Calculated properties

We ran hybrid DFT (HSE06) on the Al_B defect (site 3 of 3) in hafnium boride Hf2B3 (Cmcm) (1 in every 30 substituted) (remark: doubtful: it includes the strain energy of another functional's geometry) and found that its substitution energy E_sub is 2.46 eV.
We ran rMS-RPBEl on Re substituting for Ni in NiSi2 (Fm-3m) (1 in 8) and found that its substitution energy E_sub is 1.27 eV.
We ran SevenNet-0 (machine-learned potential) on W substituting for Sb in Sb2Se2Te (R-3m) (1 in 14) (remark: doubtful: it includes the strain energy of another functional's geometry) and found that its substitution energy E_sub is 0.51 eV.
We ran GAM on Bi substituting for Al in tetragonal Pt3Al (P4/mbm) (1 in 8) (remark: doubtful: it includes the strain energy of another functional's geometry) and found that its substitution energy E_sub is 1.93 eV.
When the As_Ge defect (4-fold site) in strontium iridium indium germanide Sr2Ir4InGe3 (C222) (1 in every 9 substituted) is calculated with DFT (r2SCAN), the substitution energy E_sub is 0.09 eV.
We ran hybrid DFT (HSE06) on the Ru_Rh defect (site 1 of 3) in strontium lanthanum rhodium antimonide Sr2LaRh4Sb3 (C222) (1 in every 12 substituted) and found that its substitution energy E_sub is 0.66 eV.
We ran DFT (PBEsol) on the Ge_Zn defect in stannite Cu2ZnSiTe4 (1 in every 4 substituted) and found that its substitution energy E_sub is 1.47 eV.
When the Sb_Se defect (next to 1 Cu, 2 Mn and 1 Rh) in copper manganese rhodium selenide CuMnRhSe4 (Imma) (1 in every 16 substituted) is calculated with r2SCAN-L (remark: not the ground state; doubtful: it includes the strain energy of another functional's geometry), the substitution energy E_sub is 1.04 eV.
We ran MS0 on the Mg_W defect in ε-Fe2N-type ditungsten carbide (1 in every 18 substituted) (remark: doubtful: it includes the strain energy of another functional's geometry) and found that its substitution energy E_sub is -0.07 eV.
We ran TM on the Si_Ga defect in chromium gallium arsenide Cr6GaAs (Pm-3) (1 in every 4 substituted) and found that its substitution energy E_sub is -1.29 eV.
We ran PET-OMAD-S (machine-learned potential) on the Ta_Nb defect in Nb3Ru intermetallic (Pm-3n) (1 in every 24 substituted) and found that its substitution energy E_sub is -0.09 eV.
When Cd substituting for Cu in CuNO3 (R-3c) (1 in 8) is calculated with DFT (r2SCAN), the substitution energy E_sub is -0.49 eV.
We ran hybrid DFT (HSE06) on the Lu_Sc defect in barium scandium telluride BaScTe3 (P-1) (1 in every 6 substituted) (remark: doubtful: it relaxed to a cell whose proportions differ from the given one's by over 8%) and found that its substitution energy E_sub is -0.30 eV.
We ran DFT (r2SCAN) on the Pd_Au defect in A15 Zr3Au (Pm-3n) (1 in every 8 substituted) and found that its substitution energy E_sub is 0.35 eV.
We ran DFT (LDA) on the S_Te defect (site 2 of 5) in Pb8Sn2Se5Te5 (P1) (1 in every 10 substituted) (remark: doubtful: it includes the strain energy of another functional's geometry) and found that its substitution energy E_sub is -0.23 eV.
We ran PET-MAD-S 1.6 (machine-learned potential) on the Te_S defect in NiAs-type niobium monosulfide (P6_3/mmc) (1 in every 18 substituted) and found that its substitution energy E_sub is 2.29 eV.
When the Cd_Zn defect in Pd8AuZn2 intermetallic (Immm) (1 in every 6 substituted) is calculated with PET-OMat-S (machine-learned potential), the substitution energy E_sub is 0.66 eV.
When W substituting for Ge in chalcopyrite CdGeAs2 (I-42d) (1 in 8) is calculated with MS1 (remark: doubtful: it includes the strain energy of another functional's geometry), the substitution energy E_sub is 2.46 eV.
When the Si_Ga defect (site 2 of 3) in HfRh4Ga3 intermetallic (P4/mmm) (1 in every 12 substituted) is calculated with DFT (r2SCAN), the substitution energy E_sub is 0.41 eV.
When the Zn_Ti defect in P-Ti3AlC (1 in every 24 substituted) is calculated with DFT (PBEsol), the substitution energy E_sub is 1.75 eV.
We ran r2SCAN+SOC on the N_C defect (next to 3 Si and 1 W) in WSi5C6 (P2) (1 in every 12 substituted) (remark: doubtful: it includes the strain energy of another functional's geometry) and found that its substitution energy E_sub is -0.49 eV.
We ran hybrid DFT (HSE06) on the Au_Zn defect in Ba2ZnAl2 intermetallic (C2/m) (1 in every 7 substituted) and found that its substitution energy E_sub is -0.94 eV.
We ran PBEsol+D3(BJ) on the Al_Sn defect (site 1 of 4) in Sn2SSe3 (P3m1) (1 in every 12 substituted) (remark: doubtful: it includes the strain energy of another functional's geometry) and found that its substitution energy E_sub is -0.77 eV.
When the Ru_Co defect in cubic Laves phase NbCo2 (1 in every 16 substituted) is calculated with rMS-RPBEl, the substitution energy E_sub is 0.11 eV.